formula, case, functional, (-/2-) double acceptor level above the valence band [eV], (-/2-) double acceptor level below the conduction band [eV]
sinoite (Si₂N₂O), "Si-site Fe, total magnetic moment 5 μB for q = -1 and 4 μB for q = -2", DD-r²SCAN, 5.64, 2.41